Simulation summary

| Formula | Method | Remark | Result |
|---|---|---|---|
| SiCl3 adsorbed on Mo(110) | optB88-vdW//rev-vdW-DF2 | the same calculation in rev-vdW-DF2 missed its lab check; some starts fell apart, so it may be short-lived | formation energy relative to HCl(g), SiH₄(g) and H₂(g) -4.52 eV |
| Ru(C2H5)Cp(CO) adsorbed on Ru(10-11) | r2SCAN+rVV10//rev-vdW-DF2 | the same calculation in rev-vdW-DF2 missed its lab check; a bond is so stretched that an adsorbate may be little more than its pieces | E_f (vs. Ru(s), CH₄(g), H₂O(g), H₂(g)) 6.39 eV |